First-principles data

Q: What does DFT (r2SCAN) give for Y8GaB32 (space group Imm2) (no spin)?
A: The enthalpy of formation is -0.55 eV atom⁻¹.

Measurements on GaTeI (phase not stated) find a density of 4.75 g/cm³.
Q: What does r²SCAN+rVV10 give for GaTeI (space group Pnnm, no. 58)?
A: The D_calc is 5.18 g/cm³, the formation energy with respect to competing phases is -29 meV atom⁻¹ and the atomisation energy per atom is 2.81 eV atom⁻¹.

Task: estimate the DFT (r2SCAN) result for NiZr12Sn3O32 (space group I-42m, no. 121).
Answer: D_calc 6.26 g/cm³, formation energy with respect to competing phases 84 meV atom⁻¹ and atomisation energy per atom 6.75 eV atom⁻¹

Q: What does DFT (r2SCAN) give for YCu2Ge2 (space group I4/mmm, no. 139)?
A: The atomic volume is 16.7 Å3/atom.